First-principles data

## Si DB (3 N back-bonds) with Sb on the Si site, Si$_3$N$_4$ on polar GaN, near-interface, 1.0 Å into the amorphous Si3N4 from interface 2, the N face, (000-1), of GaN against Si3N4
HISS results
remark: one site in one model; not checked against measurements
passivation reaction energy (negative if exothermic) exchanging atoms with rhombohedral Sb and Si (Fermi level at mid-gap of GaN): 2.39 eV

## a Si dangling bond (backed by two N and one O) with Sb in place of the Si near the interface of Si4O5N2 on Si(001), 4.1 Å into the amorphous Si4O5N2 from interface 1
HISS results
remark: one site in one model; not checked against measurements
passivation reaction energy (negative if exothermic) exchanging atoms with rhombohedral Sb and Si (Fermi level at mid-gap of Si): 2.66 eV